DFT results

HgCaMg2O4 (R3m), under 20 GPa pressure by PBE+D3(BJ) (remark: doubtful) → hole effective mass m_h* harmonically averaged over directions 1.931 mₑ
Sn2NF (Pmn21), -3% uniaxial strain along [100] by rev-vdW-DF2 (remark: doubtful: the gap is so narrow that the bands may be inverted) → hole effective mass m_h* harmonically averaged over directions 0.364 mₑ
Sn2HfSiO8 (Cmmm), (001)-plane biaxial strain: +3% by DFT (PBE) → hole effective mass m_h* harmonically averaged over directions 2.098 mₑ, ΔE vs. the undeformed cell 18.99 meV/atom, half-trace of the in-plane stress tensor (compression negative) 8.229 GPa
Al2InAs2Sb (Imm2) by DFT (r2SCAN) → hole effective mass m_h* harmonically averaged over directions 0.178 mₑ